DFT results

Task: estimate the LDA result for the CaZn2Sb2 (11-20) surface (P-3m1, #164) (d_slab = 8.7 Å).
Answer: surface energy γ 0.62 J/m²

Task: estimate the GGA-PBEsol result for the SnZnSi2O6 (001) surface (C2/c, #15) (d_slab = 7.7 Å).
Answer: surface energy γ 0.77 J/m²

Task: estimate the SevenNet-0 (machine-learned potential) result for the Al4SiO8 (001) surface (C2/m, #12) (d_slab = 7.4 Å).
Answer: surface energy γ 1.42 J/m²

Task: estimate the r²SCAN result for the Cu2CdTiS4 (100) surface (I-42m, #121) (d_slab = 8.2 Å) (remark: doubtful: it includes the strain energy of another functional's geometry).
Answer: surface energy γ 0.88 J/m²

Task: estimate the PET-MAD-S 1.6 (machine-learned potential) result for the (111) surface plane of vacancy-ordered double perovskite potassium hexabromoplatinate(IV) (d_slab = 11.5 Å).
Answer: surface energy γ 0.08 J/m²

Q: What does GGA-PBEsol give for the orthorhombic silver selenide (001) surface (d_slab = 7.7 Å) (remark: doubtful: it includes the strain energy of another functional's geometry)?
A: The surface energy γ is 0.38 J/m².

Task: estimate the PBE+D3 result for the L12 LiAl3 (111) surface (d_slab = 16.3 Å) (remark: doubtful: it includes the strain energy of another functional's geometry).
Answer: surface energy γ 1.10 J/m²

Q: What does GGA-PBEsol give for the (10-10) surface of wurtzite AlN (P63mc) (5.4 Å film) (remark: doubtful: it includes the strain energy of another functional's geometry)?
A: The surface energy γ is 2.15 J/m².

Task: estimate the PET-OMAD-S (machine-learned potential) result for the Ge6SiC (11-20) surface (P3m1, #156) (d_slab = 5.7 Å).
Answer: surface energy γ 0.79 J/m²

As measured, In (I4/mmm) has a mean surface energy of 0.63 J/m² (generally measured just below melting point).
Task: estimate the LDA result for the body-centered tetragonal indium (100) surface (d_slab = 16.8 Å) (remark: doubtful: it includes the strain energy of another functional's geometry).
Answer: surface energy γ 0.51 J/m²

Task: estimate the EAM (force field) result for the WMo2 (10-10) surface (P-3m1, #164) (d_slab = 3.8 Å).
Answer: surface energy γ 2.61 J/m²

Task: estimate the GGA-PBE result for the (11-20) surface of InGa2As3 (P3m1) (6.3 Å film).
Answer: surface energy γ 0.52 J/m²